DFT results

Q: What does MS2 give for W4GeSi7 in Imm2?
A: The density of states within about 0.4 eV of the Fermi level is 0.135 states/eV per atom.

Task: estimate the PBE result for VTiMoNbSi4 in Pmm2 ((1+1) SL).
Answer: density of states within about 0.4 eV of the Fermi level 0.570 states/eV per atom

Task: estimate the RPBE result for Mo2NbNi in Fm-3m.
Answer: density of states within about 0.4 eV of the Fermi level 1.404 states/eV per atom

Q: What does LDA give for HfTiNb2C2N2 in P3m1 (1 + 1 superlattice)?
A: The density of states within about 0.4 eV of the Fermi level is 0.268 states/eV per atom.